DFT results

tetragonal Pb3MgO4 (I4mm, tetragonal) (+0.75% biaxial strain in the (001) plane) was studied in rev-vdW-DF2, where its conduction-band effective mass equals 0.48 m_0.
tetragonal TiZrPb2O6 (P4/mmm, tetragonal) was studied in PBEsol (remark: doubtful), where its conduction-band effective mass equals 0.27 m_0.